Computed values

According to DFT-r2SCAN, NbNa3O4 (C2/m, monoclinic) has a wavenumber of the highest-lying longitudinal polar phonon of 775 cm^-1.
According to r2SCAN and HSE06, CoNa6Se4 (P63mc, hexagonal) has a wavenumber of the highest-lying longitudinal polar phonon of 249 cm^-1.
According to DFT-r2SCAN, Ga2Ag2Se3S (C2, monoclinic) has a wavenumber of the highest-lying longitudinal polar phonon of 362 cm^-1.
At the DFT-r2SCAN level, Al3Sc3C2O5 (P63/mmc, hexagonal) shows a wavenumber of the highest-lying longitudinal polar phonon of 813 cm^-1.
According to r2SCAN and r2SCAN+rVV10, koettigite (Zn3(AsO4)2·8H2O) has a wavenumber of the highest-lying longitudinal polar phonon of 3516 cm^-1.
According to DFT-r2SCAN, Li4P2S6 (P-3m1) has a wavenumber of the highest-lying longitudinal polar phonon of 609 cm^-1.
According to r2SCAN and r2SCAN+rVV10, Y4Te2SeS4 (C2/m) has a wavenumber of the highest-lying longitudinal polar phonon of 325 cm^-1.
According to r2SCAN and HSE06, Ba3DyRu2O9 (P63/mmc) has a wavenumber of the highest-lying longitudinal polar phonon of 737 cm^-1.
According to r2SCAN and r2SCAN+rVV10, BaCaMgAsP (Cmc21) has a wavenumber of the highest-lying longitudinal polar phonon of 360 cm^-1.
At the r2SCAN and r2SCAN+rVV10 level, ordered GaSb0.75As0.25 (P-43m, cubic) shows a wavenumber of the highest-lying longitudinal polar phonon of 247 cm^-1.
According to DFT-r2SCAN, AlCdCuS3 (Cm, monoclinic) has a wavenumber of the highest-lying longitudinal polar phonon of 502 cm^-1.
According to r2SCAN and r2SCAN+rVV10, GaSr3P3 (Cmce, orthorhombic) has a wavenumber of the highest-lying longitudinal polar phonon of 338 cm^-1.
According to r2SCAN+U+rVV10 and HSE06, beta-NiO2H2 has a wavenumber of the highest-lying longitudinal polar phonon of 3798 cm^-1.
According to DFT-r2SCAN, Pd2La2O5 (P42/m, tetragonal) has a wavenumber of the highest-lying longitudinal polar phonon of 592 cm^-1.
At the DFT-r2SCAN level, Ba(BF4)2 (C2/m) shows a wavenumber of the highest-lying longitudinal polar phonon of 1215 cm^-1.
At the DFT-r2SCAN level, SrCs2P2O7 (C2/c, monoclinic) shows a wavenumber of the highest-lying longitudinal polar phonon of 1185 cm^-1.
At the r2SCAN and r2SCAN+rVV10 level, CdMgSeS (P3m1, trigonal) shows a wavenumber of the highest-lying longitudinal polar phonon of 385 cm^-1.
At the PBEsol+U level, Mn2Hg2SF6 (Fd-3m, cubic) (remark: has imaginary modes) shows a wavenumber of the highest-lying longitudinal polar phonon of 393 cm^-1.
According to DFT-r2SCAN, Na2GeS3 (P21/c, monoclinic) has a wavenumber of the highest-lying longitudinal polar phonon of 453 cm^-1.
At the DFT-r2SCAN level, Ba3In2WO9 (Immm) shows a wavenumber of the highest-lying longitudinal polar phonon of 823 cm^-1.
According to PBEsol+U, orthoferrite FeEuO3 has a wavenumber of the highest-lying longitudinal polar phonon of 615 cm^-1.
At the DFT-r2SCAN level, InCa2SbO6 (P21/c, monoclinic) shows a wavenumber of the highest-lying longitudinal polar phonon of 726 cm^-1.
At the r2SCAN+U and HSE06 level, ilmenite-type MnNaCl3 shows a wavenumber of the highest-lying longitudinal polar phonon of 279 cm^-1.
At the DFT-r2SCAN level, cubic Y2O3 shows a wavenumber of the highest-lying longitudinal polar phonon of 620 cm^-1.